First-principles data

DFT-PBEsol predicts that CuAlCr₄S₈ [F4̄3m, #216] (at 6 GPa) has a net spin moment of 0.85 μB per atom.
r2SCAN+rVV10 gives ordered GaTe₀.₂₅Se₀.₅S₀.₂₅ [P3m1, #156] a volume of 25.2 Å³ per atom.
HSEsol gives InScN2 [P3m1] a calculated band gap of 2.45 eV.
DFT-PBEsol gives Hf₃Pt [P6₃/mmc, #194] (at 2.5 GPa) a unit-cell parameter a of 5.890 Å, a cell parameter along the c axis of 5.014 Å, a D_calc of 16.11 g/cm³, an avg. NN distance rNN of 2.879 Å, a shortest Pt nearest-neighbour distance of 2.946 Å and a maximum first-shell bond length around platinum of 3.001 Å.